formula; space group; case; lab value; theory; remark; result
hexagonal close-packed Rb; -; -; Rb (phase not stated): bulk modulus = 2.6 GPa (single crystal, 80 K, derived from single-crystal elastic constants); MACE-MPA-0 (machine-learned potential); -; compression modulus 3 GPa
Na₃AgCr₂O₆; P6₃22; -; -; r2SCAN; -; total magnetic moment per atom 0.33 μB/atom
Rb2NaGdF6; I4/m; -; -; PBE+U; -; formation energy per atom -3.56 eV/atom
MnFe2Co4Ni5; Pmmm; at 12 GPa; -; PBEsol; -; "a 3.431 Å; b-axis lattice constant 3.442 Å; c 10.19 Å; calculated density 9.596 g cm⁻³; avg. NN distance rNN 2.411 Å; minimum first-shell distance around Ni 2.412 Å"
NbNH; Pmn2₁; -; -; SevenNet-0 (machine-learned potential); -; min. optical phonon freq. at Γ (imag. as negative) 113.5 1/cm
3R-MoS₂; R3m; (0001) biaxial strain, ε = -3%; -; HSE06@PBE; -; calculated minimum vertical band gap 2.709 eV
Pt₃Hg; Pm3̄m; biaxially strained by +1.6% in the (111) plane, cell otherwise fixed; -; PET-OMAD-S (machine-learned potential); -; "energy difference ΔE with respect to the unstrained lattice 11.05 meV per atom; half-trace of the in-plane stress tensor (compression negative) 6.620 GPa"
Ta₃W₂C₅; I4/mmm; (001) biaxial strain, ε = +1.6%; -; PBE; -; atomic volume 11.2 Å^3/atom
Ga3PAs2; P3m1; on the lattice of In3PAs2; -; GFN1-xTB (tight binding); -; "C44 22.47 GPa; Hill-averaged Poisson ratio 0.158; polycrystalline P-wave velocity 3.869 km s⁻¹; vt (polycrystal) 2.465 km s⁻¹; Debye temperature ΘD from the average sound velocity 267.1 K"
Bi2WO6; Aea2; +1.6% uniaxial strain along [001]; -; PBEsol; -; "maximum distance from W to its first-shell neighbors 1.865 Å; avg. transverse strain εT -0.254 %"
Li₃PS₄; I4̄2m; under 5 GPa; -; PBEsol; -; min. optical phonon freq. at Γ (imag. as negative) 75.10 1/cm
Mg₂TiGeO₆; R3; -; -; MACE-MPA-0 (machine-learned potential); -; "C44 69.93 GPa; Hill-averaged Poisson ratio 0.278; polycrystalline P-wave velocity 7.932 km s⁻¹; vt (polycrystal) 4.401 km s⁻¹; Debye temperature ΘD from the average sound velocity 669.5 K"
RuPtNi₆Si₈; Pm; -; -; vdW-DF-cx; -; near-Fermi-level density of states (DOS, window half-width ≈ 0.4 eV) 0.307 states/eV per atom
ScGaAl₂N₄; P4̄2m; shear strain of +0.75% between the [001] and [100] directions; -; PBE0; -; calculated energy gap 5.07 eV
Hg₂Zn₃S₄Se; R3m; -; -; PBEsol; -; calculated energy gap 0.31 eV
W₃MoS₄Se₄; Pm; uniaxial [010] strain of +1.5%, laterally clamped; -; PBE+D3(BJ); doubtful; conduction-band effective mass 0.68 m₀
Ge₂Si; C2/m; (001) biaxial strain, ε = +0.5%; -; PET-MAD-S 1.6 (machine-learned potential); -; min. optical phonon freq. at Γ (imag. as negative) 91.53 1/cm
GaAl₂P₃; P3m1; (112̄0) biaxial strain, ε = -1.5%; -; r2SCAN; -; calculated minimum vertical band gap 2.458 eV
cubic BaTiO₃; -; -; bulk modulus = 200 GPa (cubic perovskite); revTPSS; -; compression modulus 174 GPa
cubic Laves phase HfV₂; -; -; -; TPSS; -; formation energy per atom 0.04 eV/atom
TaSn₂S₆; P3̄m1; under 3 GPa; -; LDA (VWN); -; near-Fermi-level density of states (DOS, window half-width ≈ 0.2 eV) 0.225 states/eV per atom
SnSiO₄; Pmmm; under 20 GPa; -; PBE+D3(BJ); -; atomic volume 9.5 Å^3/atom
PtNi₃Al₄; P4/mmm; -; -; optB88-vdW; -; near-Fermi-level density of states (DOS, window half-width ≈ 0.2 eV) 0.400 states/eV per atom
Ga₂PAs; P3m1; -; GaP0.5As0.5 (alloy, F-43m): smallest direct gap = 2.04 eV (polycrystal, 1e+17 carriers per cm³, 300 K, electroreflectance); PBE0@PBE; -; calculated minimum vertical band gap 2.291 eV
Ba₃ZrTi₂O₉; P4mm; biaxially strained by +2% in the (001) plane, cell otherwise fixed; -; WC; -; calculated minimum vertical band gap 1.976 eV
Al₃PAs₂; P3m1; biaxially strained by +1% in the (0001) plane, cell otherwise fixed; -; PBEsol; without LO-TO splitting; highest-frequency Γ mode without LO–TO splitting 419 1/cm
Fe₆CoPt; P4/mmm; -; -; PBEsol; -; atomic volume 11.8 Å^3/atom
W₂MoSi₆; Fmmm; ε_[001] = +1.5%, uniaxial; -; revTPSS; -; near-Fermi-level density of states (DOS, window half-width ≈ 0.2 eV) 0.078 states/eV per atom
2H-SnS₂; P3̄m1; shear strain of +5.4% between the [11̄00] and [0001] directions; -; PET-OMat-S+D3(BJ) (machine-learned potential); -; "energy difference ΔE with respect to the unstrained lattice 1.195 meV per atom; tangential stress 0.324 GPa"
SnGeSi4; Imm2; -; -; GFN1-xTB (tight binding); without LO-TO splitting; highest-frequency Γ mode without LO–TO splitting 459 1/cm
Ag₂CrSiO₅; P4/nmm; -; -; PBE+U; -; total magnetic moment per atom 0.23 μB/atom
La₂Ag₄PbGa; R3̄m; -; -; LDA; -; "calculated density 9.513 g cm⁻³; avg. NN distance rNN 2.902 Å; a 4.975 Å; c 24.10 Å; average nearest-neighbor distance at the 8-coordinate Pb site 3.130 Å"